rev-vdW-DF2 run on Pb3BiAuSeS4 in Cm finished: formation energy = -0.42 eV/atom
r2SCAN+rVV10 run on NaLiV2Mo2O12 in Cm finished: formation energy = -2.34 eV/atom
r²SCAN run on LiGa2F6 in P42/mnm finished: formation energy = -2.66 eV/atom
r2SCAN+U run on V4O7 in P-1 finished: formation energy = -2.50 eV/atom; vs experiment: formation enthalpy = -631 kcal/mol, or -2.49 eV/atom (298 K)